Q: What does PBE give for MoHfN$_2$(11$\bar{2}$0) surface (P$\bar{6}$m2) (5.4 Å film) (remark: doubtful: it includes the strain energy of another functional's geometry)?
A: The surface energy per unit area is 0.92 J/m².

Task: estimate the PBE result for hcp yttrium(10$\bar{1}$1) surface (8.2 Å film) (remark: doubtful: it includes the strain energy of another functional's geometry).
Answer: surface energy per unit area 1.00 J/m²

Q: What does r²SCAN give for ordered Cd$_{0.5}$Zn$_{0.5}$Te(010) surface (Cm) (11.1 Å film)?
A: The surface energy per unit area is 0.28 J/m².

Task: estimate the PBE+D3(BJ) result for GaCsS$_2$-mC16(001) surface (C2/c) (16.6 Å film) (remark: doubtful: it includes the strain energy of another functional's geometry).
Answer: surface energy per unit area 0.48 J/m²

Q: What does revPBE give for the (11-20) surface of RuIr (P-6m2) (9.5 Å film) (remark: doubtful: it includes the strain energy of another functional's geometry)?
A: The surface energy per unit area is 3.13 J/m².

Q: What does r²SCAN give for NiMg$_3$C$_4$(010) surface (Immm) (8.6 Å film) (remark: doubtful: it includes the strain energy of another functional's geometry)?
A: The surface energy per unit area is 0.97 J/m².

Q: What does PBEsol give for the (10-10) surface of Ta2GaC MAX phase (P63/mmc) (8.0 Å film)?
A: The surface energy per unit area is 3.09 J/m².

Task: estimate the PET-MAD-S 1.6 (machine-learned potential) result for CuIrGe$_2$(010) surface (Pnnm) (9.8 Å film).
Answer: surface energy per unit area 1.26 J/m²

Q: What does vdW-DF-C09 give for Ag$_2$SrSi$_2$(100) surface (I4/mmm) (8.8 Å film) (remark: doubtful: it includes the strain energy of another functional's geometry)?
A: The surface energy per unit area is 1.33 J/m².

Q: What does MACE-MPA-0 (machine-learned potential) give for SnCu$_3$(0001) surface (P6$_3$/mmc) (4.2 Å film)?
A: The surface energy per unit area is 0.78 J/m².

Task: estimate the WC result for the (100) surface of CuAlH4 (Cmmm) (8.8 Å film) (remark: doubtful: it includes the strain energy of another functional's geometry).
Answer: surface energy per unit area 1.04 J/m²

Task: estimate the PBEsol result for the (010) surface of InAlB2Sb4 (Cm) (10.1 Å film).
Answer: surface energy per unit area 0.38 J/m²

Q: What does MACE-MPA-0 (machine-learned potential) give for Mo$_2$NbTi(010) surface (Imm2) (8.8 Å film)?
A: The surface energy per unit area is 2.42 J/m².

Q: What does PET-OMat-S (machine-learned potential) give for NiCoSi$_2$(010) surface (Pmc2$_1$) (5.7 Å film)?
A: The surface energy per unit area is 2.89 J/m².

Q: What does WC give for bcc tantalum(110) surface (4.6 Å film) (remark: doubtful: it includes the strain energy of another functional's geometry)?
A: The surface energy per unit area is 2.58 J/m².
In experiments on Ta (Im-3m), the mean surface energy is 2.5 J/m² (solid-vapor, at the melting point).

Q: What does PBEsol give for Co$_2$Mn(0001) surface (P$\bar{3}$m1) (17.6 Å film) (remark: doubtful: it includes the strain energy of another functional's geometry)?
A: The surface energy per unit area is 2.60 J/m².

Q: What does rigid-ion Morse (force field) give for a (111)-oriented surface of cuprous oxide (Cu$_2$O) (Pn$\bar{3}$m) (7.5 Å film)?
A: The surface energy per unit area is 0.73 J/m².

Q: What does PBEsol give for K$_5$RbCl$_6$(010) surface (C2/m) (13.4 Å film)?
A: The surface energy per unit area is 0.28 J/m².

Task: estimate the RPBE result for zinc-blende aluminum nitride(110) surface (9.3 Å film).
Answer: surface energy per unit area 2.27 J/m²

Q: What does PBE give for rock-salt zirconium carbide(001) surface (Fm$\bar{3}$m) (11.8 Å film)?
A: The surface energy per unit area is 1.60 J/m².
In experiments on ZrC (Fm-3m), the mean surface energy is 0.9 J/m².

Q: What does PBEsol give for ordered RuGe$_{0.5}$Si$_{0.5}$(100) surface (P2$_1$) (14.3 Å film)?
A: The surface energy per unit area is 2.06 J/m².

Task: estimate the PBEsol result for the (11-20) surface of AgAlS2 (P3m1) (12.2 Å film).
Answer: surface energy per unit area 0.43 J/m²

Q: What does PBEsol give for SnInAu(11$\bar{2}$0) surface (R$\bar{3}$m) (7.0 Å film)?
A: The surface energy per unit area is 0.64 J/m².

Q: What does PBEsol give for the (001) surface of SrNiO2 (Cmcm) (7.4 Å film)?
A: The surface energy per unit area is 1.03 J/m².

Task: estimate the WC result for Ge$_2$SiC(11$\bar{2}$0) surface (P3m1) (8.8 Å film) (remark: doubtful: it includes the strain energy of another functional's geometry).
Answer: surface energy per unit area 0.70 J/m²

Q: What does PBEsol give for L12 cerium trialuminide(111) surface (19.9 Å film)?
A: The surface energy per unit area is 1.31 J/m².

Q: What does revPBE give for PdRuSi$_4$(11$\bar{2}$0) surface (R$\bar{3}$m) (8.1 Å film) (remark: doubtful: it includes the strain energy of another functional's geometry)?
A: The surface energy per unit area is 1.02 J/m².

Task: estimate the WC result for the (0001) surface of ilmenite-type ZnSnO3 (R-3) (14.3 Å film) (remark: doubtful: it includes the strain energy of another functional's geometry).
Answer: surface energy per unit area 0.62 J/m²

Q: What does vdW-DF-C09 give for VTa$_2$C$_3$(10$\bar{1}$0) surface (P$\bar{3}$m1) (10.8 Å film) (remark: doubtful: it includes the strain energy of another functional's geometry)?
A: The surface energy per unit area is 3.92 J/m².

Q: What does PBEsol give for ordered Ga$_{0.2}$Al$_{0.8}$Sb(100) surface (Imm2) (8.7 Å film)?
A: The surface energy per unit area is 0.62 J/m².

Q: What does PBE give for rock-salt calcium sulfide(001) surface (Fm$\bar{3}$m) (8.5 Å film)?
A: The surface energy per unit area is 0.48 J/m².

Task: estimate the PBEsol result for CoRh(11$\bar{2}$0) surface (R$\bar{3}$m) (7.8 Å film).
Answer: surface energy per unit area 2.58 J/m²